Calculated properties

r2SCAN predicts that O7Te3Tl2 (P-1, no. 2) has an elastic constant (C11) of 83.2 GPa, an elastic constant (C12) of 9.0 GPa, an elastic constant (C13) of 10.4 GPa, an elastic constant (C22) of 47.4 GPa, an elastic constant (C23) of 10.1 GPa and an elastic constant (C33) of 37.1 GPa.
r2SCAN gives AlInO4Zn (Cmcm, no. 63) an elastic constant (C44) of 81.1 GPa, an elastic constant (C55) of 36.7 GPa and an elastic constant (C66) of 56.5 GPa.
r2SCAN+rVV10 gives Pd2Te3Ti (P21/m, no. 11) an elastic constant (C44) of 29.6 GPa, an elastic constant (C55) of 15.1 GPa, an elastic constant (C66) of 14.2 GPa, an elastic constant (C15) of -1.3 GPa, an elastic constant (C25) of -6.6 GPa and an elastic constant (C35) of -15.1 GPa.
r2SCAN+U gives BaFe2O5Y (Pmma, no. 51) an elastic constant (C44) of 45.3 GPa, an elastic constant (C55) of 43.0 GPa and an elastic constant (C66) of 117 GPa.
r2SCAN gives Ta10W (C2/m, no. 12) an elastic constant (C46) of 7.2 GPa.
r2SCAN predicts that CuTaZr (P4/nmm, no. 129) has an elastic constant (C11) of 196 GPa, an elastic constant (C12) of 106 GPa, an elastic constant (C13) of 119 GPa, an elastic constant (C33) of 213 GPa, an elastic constant (C44) of 59.6 GPa and an elastic constant (C66) of 64.4 GPa.
r2SCAN predicts that Ca2GeNi2 (Fdd2, no. 43) has an elastic constant (C44) of 22.0 GPa, an elastic constant (C55) of 33.3 GPa and an elastic constant (C66) of 41.0 GPa.
r2SCAN gives L21 AlCrFe2 an elastic constant (C11) of 196 GPa, an elastic constant (C12) of 101 GPa and an elastic constant (C44) of 119 GPa.
r2SCAN+rVV10 predicts that Ge5SeTe4 (C2/m, no. 12) has an elastic constant (C11) of 102 GPa, an elastic constant (C12) of 44.1 GPa, an elastic constant (C13) of 24.2 GPa, an elastic constant (C22) of 118 GPa, an elastic constant (C23) of 9.8 GPa and an elastic constant (C33) of 137 GPa.
r2SCAN predicts that GaSc3Te2 (C2/m, no. 12) has an elastic constant (C11) of 110 GPa, an elastic constant (C12) of 35.8 GPa, an elastic constant (C13) of 44.6 GPa, an elastic constant (C22) of 112 GPa, an elastic constant (C23) of 45.2 GPa and an elastic constant (C33) of 105 GPa.
r2SCAN+U predicts that Bi2CrInO6 (P21/c, no. 14) has an elastic constant (C44) of 77.3 GPa, an elastic constant (C55) of 73.7 GPa, an elastic constant (C66) of 65.7 GPa, an elastic constant (C15) of -2.4 GPa, an elastic constant (C25) of 2.7 GPa and an elastic constant (C35) of 6.9 GPa.
r2SCAN gives Na2Pr4O2Cl9 (P21/m) an elastic constant (C46) of 1.0 GPa.